DFT results

Calculations on rock-salt AgF (001) (thickness t = 9.8 Å) with DFT (PBEsol) yield an IP of 6.24 eV.